Calculated properties

Nb₃Te(310) [Pm3̄n] by r2SCAN → surface energy 1.93 J/m²
aluminum titanate (Al₂TiO₅) [C2/c] by r2SCAN → density 4.11 g/cm³, cohesive energy 6.55 eV/atom [expt.: Al2TiO5 (orthorhombic, Cmcm): density 3.67 g/cm³ (298 K)]
NbAuSe₄ [C2/m] by r2SCAN+rVV10 → volume 21.8 Å³ per atom
Nb₄O₅ [P4₂/nmc] by r2SCAN → density 7.02 g/cm³, energy above competing phases 14 meV/atom, cohesive energy 6.85 eV/atom
Sc2O2(SeO3) [P-1] by r2SCAN+rVV10 → density 3.94 g/cm³, energy above competing phases 68 meV/atom, cohesive energy 5.90 eV/atom
CrAgF₇ [P2₁/c] by r2SCAN+U+rVV10 → volume 13.4 Å³ per atom
Ru₈Si₇As [Pm3̄m] by r2SCAN → energy of formation -0.54 eV per atom
MoMnN [P4/nmm], double counting: following, bands: pbesol, kelvin: 600 by PBEsol+DMFT at 600 K → magnetic ions' share of the states at the poorer edge of the gap by DMFT, taken as 0 if there is no gap or a wide band sets it 0.00 %
Th8PaNi18Ir27 [P6/mmm] by r2SCAN → net moment 0.00 μB per atom
AlCdSbSe [Pca2₁] by r2SCAN+rVV10 → shear modulus 22 GPa, Young's modulus 59 GPa
ScCoCuF₇ [P1] by r2SCAN+U (remark: the magnetic order is undecided) → net moment 0.07 μB per atom
NiCo₂Si [I4̄m2], double counting: fixed, bands: r2scan, kelvin: 600 by r2SCAN+DMFT at 600 K with a fixed double counting, paramagnetic → paramagnet's gap by DMFT 0.0 eV, paramagnet's largest lasting local moment along one axis by DMFT 0.60 μB, largest instantaneous local moment along one axis by DMFT 1.47 μB